DFT-HSE06 run on monoclinic O5 P1 Sb1 in C2/c finished: calculated band gap = 4.86 eV